Computed values

- triclinic C14H9F3N4O (space group #2): r2SCAN+rVV10 distance to the next valence band 0.16 eV
- K2Tl2ZnF6 (space group C2/m): r²SCAN distance to the next valence band 0.22 eV
- monoclinic CaZnP2O7 (space group #14): r²SCAN distance to the next valence band 0.00 eV
- orthorhombic K2PdO2 (space group #71): r²SCAN distance to the next valence band 0.75 eV
- trigonal RhSF (space group #156): r2SCAN+rVV10 distance to the next valence band 1.86 eV
- rhombohedral CsK2In3F12 (space group #166): r²SCAN distance to the next valence band 0.00 eV
- tetragonal Ta2FeNiSn2 (space group #122): r²SCAN distance to the next valence band 0.00 eV
- Li2Ba2BiP (space group P-6m2): r2SCAN+rVV10 distance to the next valence band 0.00 eV
- tetragonal Zr2Ni2InSb (space group #122): r²SCAN distance to the next valence band 0.00 eV
- orthorhombic BaCaV2O7 (space group #62): r²SCAN distance to the next valence band 0.00 eV
- tetragonal RbTcO2F4 (space group #113): r2SCAN+rVV10 distance to the next valence band 0.00 eV
- tetragonal BaMg2Zr2O7 (space group #139): r²SCAN distance to the next valence band 0.00 eV
- rhombohedral (CS2)(S12) (space group #166): r2SCAN+rVV10 distance to the next valence band 0.03 eV
- orthorhombic Hg2BeTe3 (space group #36): r2SCAN+rVV10 distance to the next valence band 0.01 eV
- monoclinic RbTlBeCl4 (space group #11): r2SCAN+rVV10 distance to the next valence band 0.00 eV
- triclinic C10H8ClN3O2 (space group #2): r2SCAN+rVV10 distance to the next valence band 0.13 eV